{"formula": "Cr2 Ga1 K1 O8", "sg": "C2/m", "xc": "DFT (r2SCAN)", "C46 [GPa]": 1.2}
{"formula": "PaNpO6", "sg": "I4/mmm", "xc": "r²SCAN shifted to the HSE06 gap", "refractive index for 589 nm light polarised normal to the c axis": 2.15, "refractive index along the c axis at 589 nm": 2.10}
{"formula": "Eu2 O7 Sn2", "sg": "Fd3̄m", "xc": "DFT (r2SCAN)", "energy separation between the spin-up and spin-down valence band maxima [eV]": 0.38, "conduction band edge splitting ΔEc between spin channels [eV]": 2.90}
{"formula": "IrGa5", "sg": "I4/mcm", "xc": "DFT (r2SCAN)", "volume per atom [A^3/atom]": 17}